Computed values

At the the RPA on formation and cohesion (on r2SCAN's orbitals) level, Ruddlesden-Popper Sr2FeO4 shows a cohesive energy in the random-phase approximation of 4.96 eV/atom and a RPA formation energy of -2.514 eV/atom.
At the the RPA on formation and cohesion (on r2SCAN's orbitals) level, Pd5InAs in P4/mmm shows a cohesive energy in the random-phase approximation of 3.85 eV/atom.
According to the RPA on formation and cohesion (on r2SCAN's orbitals), cubic perovskite BaNbO3 in Pm-3m has a cohesive energy in the random-phase approximation of 6.29 eV/atom and a RPA formation energy of -3.06 eV/atom.
According to the RPA on formation and cohesion (on r2SCAN's orbitals), Ba3As2P in P-62m has a cohesive energy in the random-phase approximation of 3.63 eV/atom and a RPA formation energy of -1.24 eV/atom.
At the the RPA on formation and cohesion (on r2SCAN's orbitals) level, C14 HfAl2 shows a cohesive energy in the random-phase approximation of 4.70 eV/atom and a RPA formation energy of -0.43 eV/atom.
According to the RPA on formation and cohesion (on r2SCAN's orbitals), LiMgPtGe in F-43m has a cohesive energy in the random-phase approximation of 3.67 eV/atom and a RPA formation energy of -0.61 eV/atom.
According to the RPA on formation and cohesion (on r2SCAN's orbitals), Hf4ON in P2_1/c has a cohesive energy in the random-phase approximation of 6.96 eV/atom and a RPA formation energy of -1.53 eV/atom.
According to the RPA on formation and cohesion (on r2SCAN's orbitals), HgIn2Te2 in Ibam has a cohesive energy in the random-phase approximation of 2.05 eV/atom.